[RPBE//rev-vdW-DF2] SiH2Br2 adsorbed on Mo(111) (remark: the same calculation in rev-vdW-DF2 missed its lab check; some starts fell apart, so it may be short-lived): adsorption energy (negative values indicate binding) = 0.05 eV, formation energy w.r.t. HBr(g) + SiH4(g) + H2(g) = -1.33 eV
[ωB97M-V//ωB97X-D3(BJ)] gaseous NbO2(OH), name: hydroxodioxoniobium: Nb 4d AO contribution to the excess-electron MO (optimized anion) = 47 %, Nb 5s AO contribution to the excess-electron MO (optimized anion) = 34 %, O 2p AO contribution to the excess-electron MO (optimized anion) = 8 %, added-electron orbital character not attributable to occupied free-atom shells (geometry-optimized anion) = 10 %, root-mean-square (RMS) radius of the orbital occupied by the extra electron in the geometry-optimized anion = 1.7 Å
[ωB97M-V//ωB97X-D3(BJ)] gaseous Rh(O)H2⁺, triplet, rearranged, cation of: dihydridooxorhodium (remark: the singlet is spin-contaminated, so the true gap is probably about twice this): ΔE(triplet → singlet) excluding zero-point energy = 0.37 eV
[r2SCAN meta-GGA] O-deficient site (V_O) with added H close to the a-SiO2/a-InGaZnO4 interface, 1.6 Å into the amorphous SiO2 from interface 1 (remark: one site in one model; the passivant doesn't stay bonded at the defect; an unsure charge correction; not checked against measurements): passivation energy with respect to molecular H2 for E_F at midgap of amorphous InGaZnO4 (exothermic < 0) = -0.73 eV
[DFT (PBEsol)] HfO2 (Pca21), interstitial Ag, in the lowest form on its migration path (remark: a rival form or path lies close; not checked against measurements): relaxation volume for q = +1, E_F at the VBM = 16.3 Å^3, relaxation volume ΔV_rel of the +1 charge state, Fermi energy at the conduction band edge = 18.2 Å^3
[DFT (PBEsol)] pseudomorphic Ag/Zr(0001) (remark: the same calculation in r2SCAN+rVV10 missed its lab check on wetting): energy cost per film atom of growing monolayer 1 from strain-free bulk metal (negative when wetting is favoured) = -0.37 eV, incremental formation energy per atom of layer 2 vs. unstrained bulk metal = 0.19 eV, incremental formation energy per atom of layer 3 vs. unstrained bulk metal = 0.21 eV, Δγ for the first monolayer, bulk-metal reference = -0.68 J/m2, −E_ads per atom for the first monolayer, relative to free atoms (positive = bound) = 3.46 eV, subsurface burial energy of the first monolayer, per atom (negative if burial is favored) = 0.71 eV
[transition-state theory on r2SCAN+rVV10] hydroxylated alpha-Al2O3 (0001) surface with 15.3 bridging OH groups per square nanometre, reaction O-H* + Si2Cl6 → O-Si(SiCl3)Cl2* + HCl (first ligand exchange; SiCl3 = trichlorosilyl), 1.37 nm² cell (remark: this method missed its lab check on barriers; a more strongly bound state lies off this path): lg(k/s⁻¹), adsorbed state → TS, at 100 °C = 2.3, lg(k/s⁻¹), adsorbed state → TS, at 200 °C = 4.4, lg(k/s⁻¹), adsorbed state → TS, at 300 °C = 5.8, lg(k/s⁻¹), adsorbed state → TS, at 400 °C = 6.7
[r2SCAN ΔSCF on r2SCAN+rVV10 geometries] OH-terminated α-cristobalite SiO2(101) bearing 4.9 single Si–OH groups per square nanometer, N atom (in Cl2H2NSi; bonded to 2 H and Si; accepting an H bond from O, donating an H bond to O) of the adsorbed product of the step O-SiCl3* + NH3 → O-SiCl2(NH2)* + HCl (earlier: SiCl4 binds at O-H and loses Cl as HCl), coverage 0.61 per nm² (remark: its lab check passed, but had no case like this; the product may have lower forms): BE(N 1s) relative to E_vac of the surface prior to adsorption (single-line experimental calibration) = 405.02 eV